DFT results

PET-MAD-S 1.6 (machine-learned potential) run on weissbergite (TlSbS2) [P-1] finished: formation energy per atom = -0.45 eV/atom